Formula	Space group	Functional	Result
Sn2H3Br	Cmcm	r²SCAN+rVV10	density 4.898 g cm⁻³; nearest-neighbor distance averaged over all atoms 2.205 Å; unit-cell edge length a 4.056 Å; unit-cell parameter b 13.01 Å; unit cell dimension c 8.234 Å; mean distance between the H site and its first-shell neighbors 2.360 Å
K3ClBr2	P-3m1	HSE06	density 2.453 g cm⁻³; nearest-neighbor distance averaged over all atoms 3.263 Å; unit-cell edge length a 4.636 Å; unit cell dimension c 11.37 Å; avg. NN distance at the K site (6 neighbors) 3.280 Å